InAs (space group F-43m) doped with 5.6×10²⁰ cm⁻³ Te occupying 3.12% of the As sublattice, without spin-orbit coupling, r2SCAN+rVV10 cell size and shape kept as before doping, periodically spaced neutral dopants
functional: HSE06 on r2SCAN geometries
remark: this method missed its lab check; the sampled k-points may miss some valleys
absorption-edge blueshift for the pristine host with as many added electrons and a uniform compensating background: 1.449 eV
optical effective mass m*_opt of the dopant-free host with as many extra electrons and a uniform neutralizing background: 0.228 m₀
unscreened plasma energy Ep of the undoped host with an equal conduction-electron density on a uniform positive background: 1.83 eV

surface ring cyclo[CH(CH3)CH2CH2CH2CH2] on Si-terminated PtSi(011) (in the setting with b < a < c)
functional: r2SCAN+rVV10//rev-vdW-DF2
remark: the same calculation in rev-vdW-DF2 missed its lab check on binding energies
free energy of adsorption with harmonic vibrational contributions at 200 °C and 10 Pa: 0.65 eV
free energy of adsorption with harmonic vibrational contributions at 300 °C and 10 Pa: 0.90 eV
free energy of adsorption with harmonic vibrational contributions at 400 °C and 10 Pa: 1.14 eV

amorphous Al2O3 with 7.2 OH per nm², PH3 adsorbed, 1.11 nm² cell
functional: transition-state theory on r2SCAN+rVV10
remark: not checked against measurements; includes a surface proton's move; one patch of a glass that a learned potential made; the slab has a lower form
Arrhenius activation energy Ea,des for desorption of the intact molecule, T = 250 °C: 0.37 eV
log10 A (s⁻¹), molecular desorption, 250 °C: 14.7
log10 of the rate constant for non-dissociative desorption in s⁻¹ at 150 °C: 10.3
log10 of the rate constant for non-dissociative desorption in s⁻¹ at 250 °C: 11.2
log10 of the rate constant for non-dissociative desorption in s⁻¹ at 350 °C: 11.7
log10 of the rate constant for non-dissociative desorption in s⁻¹ at 450 °C: 12.1

AlN (wurtzite), Sr content 4.17% and Hf content 4.17% of cation sites, zero external stress, random alloy modelled by one Al44Sr2Hf2N48 SQS
functional: HSE06
remark: not checked against measurements
a lattice parameter: 3.162 Å
c-axis length: 5.018 Å

α-cristobalite SiO2(101) with 4.9 Q³ silanols/nm², surface O atom (bonded to H and Si, and to Hf of the adsorbate; 0.1 Å above the adsorbate-free surface's top heavy atom) beside the adsorbed product of the step B-O-H* + HfCl4 → B-O-HfCl3* + HCl (earlier: BCl3 binds at O-H and loses Cl as HCl, then H2O replaces the grafted group's Cl with OH, releasing HCl (twice)), 0.61 nm⁻² coverage
functional: PBEsol ΔSCF on r2SCAN+rVV10 geometries
remark: its lab check passed, but had no case like this; the product may have lower forms
O 1s core ionization energy (relative to the vacuum level of the surface with no adsorbate, calibrated using one experimental peak): 539.01 eV
XPS chemical shift of O 1s from the substrate component: 1.06 eV

w-Zn0.67Mg0.33O with 2.08% Ti and 2.08% compensating vacancies on the cation sublattice, fully relaxed, single Zn30Mg16TiO48 SQS, single domain
functional: PBEsol
remark: not checked against measurements
piezoelectric modulus e33: 1.40 C/m2
piezoelectric modulus e31: -0.57 C/m2
piezoelectric modulus e15: -0.42 C/m2
substrate-clamped piezoelectric coefficient (e31,f): -1.38 C/m2

individual Ir atom on a free-standing 1H-TaS2 membrane with a single-atom Ta vacancy
functional: RPBE on rev-vdW-DF2 geometries
remark: not checked against measurements; leaving the opening costs more
barrier to cross the sheet from its most stable binding site: 4.40 eV

gas-phase dissociative ionization e⁻ + Ru(allyl)Br(CO) → Ru(allyl)Br + CO⁺ + 2 e⁻
functional: r2SCAN-D4//ωB97X-D3(BJ)
remark: not checked against measurements
thermochemical threshold at 0 K: 16.20 eV

amorphous HfO2 surface bearing 6.7 OH groups per nm², reaction O-H* + HfCp(NMe2)3 → O-Hf(C5H5)(NMe2)2* + HNMe2 (HfCp(NMe2)3 = (cyclopentadienyl)tris(dimethylamido)hafnium) at a full inhibitor layer of isopropanol (bound by iPrOH + OH* → C3H7O* + H2O; 5.0 per nm²), less one molecule per cell,, 10 Pa gas pressure, 1.19 nm² cell
functional: transition-state theory on HSE06-D3(BJ)//r2SCAN+rVV10
remark: not checked against measurements; from a constrained structure, not a true saddle; one patch of a glass that a learned potential made; with estimated vibrations
common logarithm of the forward reaction rate coefficient (per second, from the adsorbed state) at 250 °C: -34.2

additional Al atom dissolved in a-SiC:H (42% H), Fermi level in the centre of the gap
functional: DD-PBE0 on r2SCAN geometries
remark: not checked against measurements; the glass is a bond-switching model; no lower charge was tried
equilibrium charge state: 0.00 e

amorphous InGaZnO4 (cooled at 270 K/ps), Zn atom (bonded to 4 O and 1 H; to 6 O without the defect; 1.80 Å from the defect) at interstitial H (charge -1; as H on metal; nearest metals Ga at 1.8 Å, Zn at 1.8 Å, Zn at 2.0 Å, Ga at 2.7 Å and In at 3.5 Å)
functional: HSE06 on r2SCAN geometries
remark: such values missed their lab check; a learned potential made the glass; usually not the lowest form at this charge
QCC C_Q for Zn-67: 20.9 MHz

NbCl5(g) + 13/2 SiH2I2(g) → NbSi2(s) + 5/4 SiCl4(g) + 13/4 SiI4(g) + 13/2 H2(g)
functional: CCSD(T) with measured sublimation enthalpies and rev-vdW-DF2's formation energy of the solid
ΔHr at 298 K: -3.59 eV

a-WO3 surface (4.1 OH nm⁻²) representing the native oxide of tungsten, reaction O-H* + Ru(EtCp)2 → O-Ru(EtCp)* + EtCpH (Ru(EtCp)2 = bis(ethylcyclopentadienyl)ruthenium) at a full inhibitor layer of trimethoxy(propyl)silane (bound by Si(nPr)(OMe)3 + H* → SiC5H13O2* + CH4O; 2.0 per nm²), less one molecule per cell,, 1.46 nm² surface unit cell
functional: r2SCAN+rVV10
remark: not checked against measurements; from a constrained structure, not a true saddle; one patch of a glass that a learned potential made
transition-state energy referenced to the reactants at infinite separation: 0.00 eV
transition-state energy relative to the adsorbed state: 1.04 eV
ΔETS, inhibited minus uninhibited surface, each at its best site: 0.12 eV

polar orthorhombic (Pca21) HfO2 with Mg on 6.25% of the cation sites and compensating vacancies on 3.12% of the O sites, zero external stress, random alloy modelled by one Hf30Mg2O62 SQS
functional: r2SCAN
mean static dielectric constant at fixed strain: 21.1
static dielectric constant along the long a axis at fixed strain: 18.6
εb at fixed strain (static): 22.1
εcc(0) at fixed strain, c being the polar axis: 22.6

amorphous indium zinc oxide with an atomic In:Zn ratio of 5:1, metal with a share of the trapped electrons at an O vacancy (charge 0)
functional: LAK on r2SCAN geometries
remark: such values missed their lab check, which had only other elements; a learned potential made the glass; most sites may ionize in a larger cell; some sites aren't minima in HSE06; some sites include a lasting rearrangement of the glass
¹¹⁵In NMR quadrupolar coupling magnitude abs(C_Q), averaged over 10 In sites: 243 MHz
¹¹⁵In quadrupole coupling e²qQ/h (C_Q), smallest magnitude among 10 sites occupied by In: 157 MHz
maximum magnitude of the ¹¹⁵In quadrupolar coupling constant C_Q over 10 In sites: 345 MHz
1σ spread in the magnitude of C_Q(¹¹⁵In) across 10 In sites: 65 MHz
¹¹⁵In C_Q magnitude (mean of the 3 sites with 3 O neighbors): 253 MHz
¹¹⁵In C_Q magnitude (mean of the 3 sites with 4 O neighbors): 231 MHz

germanium (space group Fd-3m) substitutionally doped with thallium to 3.4×10²⁰ atoms/cm³ (0.781 atomic percent), periodic array of neutral dopants, at the undoped r2SCAN lattice, conduction band edge taken at L
functional: r2SCAN
remark: not checked against measurements
(E_VBM − EF)_SOC − (E_VBM − EF)_noSOC for the rigid-band pristine host with the same number of holes: 0.088 eV

elementary step CH3N* + * → CH2N* + H* on θ-CuAl2(001) with Al termination
functional: harmonic transition-state theory on optB88-vdW//rev-vdW-DF2
remark: the same calculation in rev-vdW-DF2 missed its lab check on barriers
log10 of the rate constant of the forward reaction in s⁻¹ at 200 °C: 0.0
log10 of the rate constant of the forward reaction in s⁻¹ at 300 °C: 2.3
log10 of the rate constant of the forward reaction in s⁻¹ at 400 °C: 3.8
log₁₀(k_−1/s⁻¹), reverse step, per site with θ = 1 for each reacting adsorbate, T = 300 °C: 7.7

Ge, Au_Ge, -1 charge state, 1 × 10²⁰ defects per cm³, excluding phonon scattering by free carriers
functional: HSE06 (partly with r2SCAN force constants) + T-matrix and Boltzmann transport
remark: the same calculation in r2SCAN missed its lab check on dopants that give free carriers; rough, as its electronic state depends on the k-points; the force constants are rough
lattice thermal conductivity κL at 200 K: 30.0 W/m-K
lattice thermal conductivity κL at 400 K: 19.6 W/m-K
lattice thermal conductivity κL at 600 K: 14.9 W/m-K

the reaction cyclo[CH(O)CHCH2CHCHCH]* + O* → cyclo[CH(O)CHCHCHCHCH]* + OH* on Ir(111)
functional: rev-vdW-DF2
d(C–H) at the transition state for the bond being cleaved: 1.46 Å
H–O distance in the transition state, forming bond: 1.15 Å
abs(ν_imag) at the TS, rigid slab: 1233 cm⁻¹
net QTAIM charge on the adsorbate in the transition state: -1.07 e
ZPE difference between transition state and initial state: -0.18 eV

interstitial C at the coincidence interface of RuAl(110) with Ti-terminated TiN(111), one solute atom per 1.64 nm², matched at 13:21 surface cells, rotated by 11.3°, TiN strained by 1.7% and -1.2%
functional: r2SCAN
remark: not checked against measurements; an idealized interface, with no sites tried inside the TiN; the conductor would break within itself first
interstitial-solute segregation energy to the TiN fracture surface from bulk RuAl (negative for favorable segregation): -1.14 eV

TiAlN2 in I41/amd, Li migration by the interstitial mechanism, an ordered alloy
functional: r2SCAN
remark: not checked against measurements
Em along [001]: 0.90 eV
migration energy for three-dimensional diffusion: 1.36 eV
E_sol of Li at the highest saddle point (μ_Li = E_bulk): 5.39 eV

pristine CoSi2(111) terminated by a complete Si–Co–Si triple layer, C atom (bonded to O and Co; C-O 1.14 Å, C-Co 1.80 Å; one of 2 alike) of intact adsorbed Co(CO)3(NO), 0.91 nm⁻² coverage
functional: r2SCAN ΔSCF on r2SCAN+rVV10 geometries
remark: not checked against measurements; at best metastable, as a reacted form is lower
XPS chemical shift of C 1s vs. C bonded to O and Co in the free Co(CO)3(NO) molecule, corrected by adding the adsorbate-free surface's work function: -2.30 eV
initial-state part of the C 1s shift (relative to C bonded to O and Co in gaseous Co(CO)3(NO), after adding the adsorbate-free surface's work function): 0.24 eV
final-state (screening) part of the C 1s shift (relative to C bonded to O and Co in gaseous Co(CO)3(NO), after adding the adsorbate-free surface's work function): -2.54 eV

amorphous In-Ga-Zn oxide (In:Ga:Zn = 1:3:6), Zn atom (bonded to 4 O; 3.71 Å from the defect) at interstitial H (charge -1; as H on metal; nearest metals Ga at 1.6 Å, Zn at 2.1 Å, In at 2.7 Å, Zn at 3.2 Å and Ga at 3.3 Å)
functional: HSE06 on r2SCAN geometries
remark: such values missed their lab check; a learned potential made the glass; usually not the lowest form at this charge; includes a lasting rearrangement of the glass
QCC C_Q for Zn-67: -24.9 MHz

bare W(110), reaction [C2H3O2]* + Mo(MeCp)(CO)2(NO) → [C2H3O2]Mo(MeCp)(CO)(NO)* + CO (Mo(MeCp)(CO)2(NO) = dicarbonyl(methylcyclopentadienyl)(nitrosyl)molybdenum) at a full inhibitor layer of acetic acid (bound by AcOH → C2H3O2* + ½ H2; 7.4 per nm²), less one molecule per cell,, 1.48 nm² cell
functional: optB88-vdW//r2SCAN+rVV10
remark: not checked against measurements
adsorbed-product state energy with respect to the isolated reactants: 1.13 eV
reaction energy from the separated reactants to the separated products: 1.29 eV

gaseous C2F3Cl, name: chlorotrifluoroethylene
functional: ωB97M-V//ωB97X-D3(BJ)
C 2p character of the orbital vacated on vertical ionization: 48 %
F 2p character of the orbital vacated on vertical ionization: 24 %
Cl 3p character of the orbital vacated on vertical ionization: 21 %
proportion of the orbital vacated on vertical ionisation lying outside the occupied shells of the free atoms: 7 %
root-mean-square (RMS) radius of the orbital from which the electron is removed in vertical ionization: 1.6 Å

V_OH defect (one H inside an O vacancy) in a-In-Ga-Zn-O with In:Ga:Zn = 2:1:2, 0 charge state, H–Zn and H–In bond lengths 1.69 and 1.84 Å, shortest H···O distance 2.78 Å
functional: r2SCAN
remark: a learned potential made the glass
Bader charge of the hydrogen atom: -0.39 e

titanium-doped Hf0.5Zr0.5O2 in the polar Pca2_1 phase, Ti on 6.25% of cation sites, Hf15Zr15Ti2O64 SQS (one configuration), (001) film strained biaxially by +1%, collective polarization reversal, o-t-o path
functional: r2SCAN
remark: not checked against measurements; the tetragonal structure is distorted
energy of the switched state relative to the initial state, with the dopant sites unchanged: 3.0 meV per formula unit
½ΔP on switching, c-axis component: 45.1 μC cm⁻²

reaction RuOF4(g) + 3 CH3OH(g) → Ru(s) + 2 CF2O(g) + CO2(g) + 6 H2(g)
functional: rev-vdW-DF2
remark: this method missed its lab check, putting depositions too far uphill
electronic energy of reaction: -0.74 eV
free energy of reaction, ΔGr, at 200 °C and a partial pressure of 1 bar for each gas: -4.53 eV
free energy of reaction, ΔGr, at 300 °C and a partial pressure of 1 bar for each gas: -5.08 eV
free energy of reaction, ΔGr, at 400 °C and a partial pressure of 1 bar for each gas: -5.65 eV

surface dissociation step CH3C(CH3)N* + * → CH3C(CH2)N* + H* on Co/Si-terminated CoSi(100)
functional: r2SCAN+rVV10//rev-vdW-DF2
remark: not checked against measurements; the energy of spin polarization is rev-vdW-DF2's; the slab's lower magnetic state isn't used
reaction energy with each species adsorbed separately: 0.53 eV

bare (010) β-Ga2O3, surface Ga atom (bonded to 3 O, and to Cl of the adsorbate; 0.1 Å above the adsorbate-free surface's top heavy atom) beside the adsorbed product of the step MoO2Cl2 → MoO2Cl* + Cl*, 0.73 nm⁻² coverage
functional: PBEsol ΔSCF on r2SCAN+rVV10 geometries
remark: its lab check passed, but had no case like this; the surface is metastable, as it has a lower form; the product may have lower forms
XPS chemical shift of Ga 2p3/2 from the substrate component: 0.12 eV

AlN (wurtzite), Zn content 8.33% and Hf content 8.33% of cation sites, (0001)-oriented film at +3% biaxial strain, single Al40Zn4Hf4N48 special quasirandom structure
functional: r2SCAN+rVV10
remark: not checked against measurements
open-circuit LA velocity along c, vL^D: 8.41 km s⁻¹

gaseous diethyl sulfide (Et2S), S atom (bonded to 2 C), gas phase, single molecule
functional: r2SCAN on r2SCAN+rVV10 geometries
ground-state QTAIM charge of S: -0.04 e
QTAIM charge of S in the presence of the core hole, including the hole's charge: 0.03 e